Relaxed structures from a DFT study of the aqueous cleavage of the Si-C bond of Si(OH)3-C6H5 (a cluster model of a low-k film, as made or after a plasma) by HF; 3 further explicit waters

They can include metastable forms and fragments. Learned potentials proposed many of the starting structures.

The reactants' complex (6 C, 1 F, 15 H, 6 O and 1 Si atoms, singlet), relaxed in B3LYP-D4 in a continuum of water:
29
pbc="F F F"
O -2.37 1.984 2.183
Si -1.762 0.719 1.32
O -1.663 -0.447 2.452
O -2.788 0.329 0.077
C -0.137 1.078 0.504
C 1.061 0.942 1.234
C 2.296 1.249 0.653
C 2.354 1.697 -0.673
C 1.175 1.831 -1.415
C -0.057 1.526 -0.831
F -0.541 -2.676 1.721
O -1.859 -1.346 -1.909
O -0.046 -2.738 -0.572
O 2.349 -1.673 -1.061
H -2.505 2.828 1.725
H -1.242 -1.311 2.197
H -3.73 0.202 0.267
H 1.034 0.591 2.269
H 3.215 1.141 1.236
H 3.318 1.938 -1.128
H 1.217 2.178 -2.451
H -0.969 1.642 -1.422
H -0.297 -2.695 0.596
H -2.229 -0.711 -1.252
H -1.432 -0.791 -2.581
H -0.717 -2.199 -1.09
H 0.85 -2.327 -0.739
H 2.417 -0.782 -0.677
H 3.057 -2.181 -0.632

The products' complex (6 C, 1 F, 15 H, 6 O and 1 Si atoms, singlet), relaxed in B3LYP-D4 in a continuum of water:
29
pbc="F F F"
O 0.444 -1.517 -1.068
Si 0.606 -0.248 -2.066
O 1.897 0.635 -1.687
O -0.751 0.634 -2.241
C 0.199 1.055 1.452
C -0.075 2.259 0.795
C -1.376 2.537 0.355
C -2.403 1.608 0.575
C -2.127 0.405 1.237
C -0.827 0.129 1.672
F 0.817 -0.813 -3.565
O -1.939 -2.583 -0.661
O 3.557 0.013 0.269
O 2.033 -2.082 1.114
H -0.461 -1.928 -0.939
H 1.214 0.836 1.789
H -1.065 1.167 -1.49
H 0.726 2.982 0.619
H -1.591 3.478 -0.158
H -3.417 1.824 0.231
H -2.929 -0.317 1.414
H -0.61 -0.813 2.182
H 1.407 -1.921 0.37
H -2.525 -1.901 -0.292
H -2.378 -2.87 -1.478
H 2.536 0.386 -0.954
H 4.406 -0.321 -0.059
H 3.104 -0.772 0.672
H 1.53 -1.86 1.913

An intermediate (6 C, 1 F, 15 H, 6 O and 1 Si atoms, singlet), relaxed in B3LYP-D4 in a continuum of water:
29
pbc="F F F"
O 0.154 0.757 1.921
Si -0.396 1.166 0.469
O 0.553 2.227 -0.269
O -1.928 1.508 0.277
C -0.195 -0.751 -0.612
C -0.651 -0.307 -1.884
C 0.268 0.027 -2.873
C 1.639 -0.123 -2.624
C 2.106 -0.622 -1.4
C 1.197 -0.96 -0.403
F -3.763 0.066 0.708
O -0.809 -1.279 3.22
O 3.155 2.194 0.163
O -2.863 -2.142 1.705
H -0.241 -0.012 2.45
H 1.542 2.224 -0.11
H -2.768 0.841 0.485
H -1.723 -0.206 -2.063
H -0.076 0.396 -3.841
H 2.358 0.144 -3.403
H 3.177 -0.754 -1.234
H 1.542 -1.357 0.553
H -0.911 -1.218 0.076
H -1.183 -1.046 4.083
H -1.574 -1.628 2.683
H 3.629 1.779 -0.575
H 3.546 3.079 0.245
H -3.23 -1.312 1.285
H -2.555 -2.689 0.967
